crystal  symmetry  case  theory  r²SCAN-calculated mean κ<sub>ph</sub> at room temperature [W/(m·K)]  κ<sub>lat</sub> along the lowest-conductivity axis (T = 300 K, BTE, r²SCAN) [W/(m·K)]  lattice thermal conductivity anisotropy ratio κ<sub>max</sub>/κ<sub>min</sub> at room temperature (BTE, r2SCAN)  average phonon linewidth-to-frequency ratio at room temperature from the Boltzmann transport equation with r2SCAN [%]  off-diagonal fraction κ<sub>OD</sub>/κ<sub>L</sub> at room temperature (BTE, r2SCAN) [%]
B1 Be2 Cu1 S4  P-42<sub>1</sub>m  temperature: 300  Boltzmann equation in r2SCAN  14.5  14.43  1.02  0.9  3